Simulation summary

DFT-LDA run on ZnAg2Sc (001) surface (Cmcm), 9.2 Å thick layer finished: work function = 4.01 eV